Compound & Symmetry & Case & Theory & Electron affinity (EA) [eV] \\
\hline
lead dioxide(001) & No. 58 & film thickness 8.5 Å & HSEsol+SOC & 6.74 \\
Bi$_{2}$Se$_{2}$Te(010) & No. 71 & film thickness 8.7 Å & HSE06 & 4.84 \\
HfSn$_{2}$GeO$_{8}$(001) & No. 71 & film thickness 10.0 Å & GGA-PBEsol & 6.01 \\
Rb2PtH6 & Fm-3m & (110) surface, 6.0 Å film & HSE06 & 1.02 \\
lutetium bismuth oxide LuBiO$_{4}$ & No. 14 & (100) surface plane, film thickness 7.6 Å & HSE06 & 4.73 \\
strontium zinc oxide Sr$_{2}$Zn$_{3}$O$_{5}$ & No. 71 & (010) surface plane, film thickness 4.2 Å & r2SCAN+D3(BJ) & 2.66 \\
magnesium cadmium mercury sulfide MgCdHgS$_{3}$ & No. 44 & (010) surface plane, film thickness 8.2 Å & MS-PBEl & 4.00 \\
cesium manganese chloride Cs$_{2}$MnCl$_{6}$ & No. 225 & (110) surface plane, film thickness 3.6 Å & r²SCAN & 5.16 \\
Pb$_{4}$GeTe$_{5}$(110) & No. 79 & film thickness 7.1 Å & HSEsol & 3.32 \\
Y$_{4}$CSn$_{2}$(100) & No. 139 & film thickness 4.7 Å & HISS & 2.48 \\
magnesium mercury zinc telluride Mg$_{2}$HgZnTe$_{4}$ & No. 156 & (11-20) surface plane, film thickness 4.5 Å & SG4 & 3.16 \\
copper indium sulfide & - & (010)-oriented slab, thickness ≈ 8 Å, indices referred to the ordered cell, Te substituted for the outermost S & MGGAC & 4.07 \\